First-principles data

| compound | system | functional | remark | result |
|---|---|---|---|---|
| SiH3CH3* → CH3* + SiH3* on silicon-terminated tetragonal MoSi2(112) with 9.7 preadsorbed CO/nm² | 1.24 nm² cell | optB88-vdW//rev-vdW-DF2 | the same calculation in rev-vdW-DF2 missed its lab check on clean surfaces' barriers; the surface itself rearranges; the layer rearranges into a lower form than its reference; an adsorbed state may be short-lived; the layer has a lower arrangement that the search missed; the barrier may be too high, as the path starts above the reactants' lowest state; counts from the reactant's rearranged layer; the top may be too high, as its layer is in a higher form than the reactant's; may include a further rebuilding of the surface; only an estimate, as no saddle converged | activation barrier relative to the adsorbed reactant 2.44 eV |
| an O vacancy with added H near the interface of SiO2 on the polar faces of 4H-SiC | 5.0 Å into the amorphous SiO2 from interface 1, the Si face, (0001), of 4H-SiC against SiO2 | HISS | one site in one model; one charge is only metastable; the passivant doesn't stay bonded at the defect; its depth differs with its charge; the same calculation in HSE06 missed its lab check | Et − Ev (+3/+1), 4H-SiC -0.52 eV; Et − Ev (+2/+1), 4H-SiC -1.66 eV |
| Rh substituting for one Mo atom at a depth of 3.0 Å in Mo(100) | - | rev-vdW-DF2 | - | height of Rh relative to the top atomic plane of the clean surface -3.04 Å; Δr(Rh) relative to the lattice site 0.02 Å; shortest d(Rh–Mo) 2.73 Å; Bader charge of the rhodium atom -0.82 e; largest shift in a host atom's position 0.20 Å |
| aqueous [Zr(C7H5O3)(OH)3(H2O)2] | octahedral, singlet, ligand bound by 1 carboxyl O, protonated at phenolic O; ligand, in any protonation state: salicylate | B3LYP-D4/C-PCM with 12 explicit outer waters | - | average Zr–O bond distance for coordinated carboxy groups 2.183 Å; Zr–O(H) bond length (avg.) 2.014 Å; mean zirconium–oxygen distance for inner-sphere water ligands 2.293 Å; nHB donated to outer-shell waters 6; count of accepted hydrogen bonds from outer-sphere water 5 |
| the gas-phase dissociative electron attachment e⁻ + ScCp2Br → ScCpBr + Cp⁻ | - | B2GP-PLYP-D3(BJ)//ωB97X-D3(BJ) | not checked against measurements | reaction threshold energy from thermochemistry at 0 K 2.60 eV |
| AlH(N(CH3)3)* on Al-terminated Ni2Al3(10-11) | - | rev-vdW-DF2 | - | total net Bader charge summed over the adsorbate atoms -0.31 e; work function shift on adsorption at 1 adsorbate per 1.21 nm² -1.33 eV; highest harmonic vibrational frequency of the adsorbate 3038 cm-1 |
| α-cristobalite SiO2(101) at a surface fluorine density of 4.9 nm⁻² | etch step (*O)3SiF + CF3(g) → (*O)2SiF• + *OCF3 (CF3• breaking the Si-O back bond, from the O side), 1.63 nm² cell | r2SCAN+rVV10 | other bonds change too | zero-point energy contribution to the activation energy from the adsorbed state -0.04 eV; difference in zero-point vibrational energy between the transition state and the separated reactants -0.03 eV |
| SiH2Cl2(ads) → SiH2Cl(ads) + Cl(ads) on Me-amd-precovered (3.2 nm⁻²) Co/Si-terminated CoSi(100) | 1.56 nm² cell, Me-amd: N,N'-dimethylacetamidinate | rev-vdW-DF2 | this method missed its lab check on clean surfaces' barriers; the layer rearranges into a lower form than its reference; the layer has a lower arrangement that the search missed | Ea of the reverse step, with the products adsorbed apart as the reference 1.24 eV |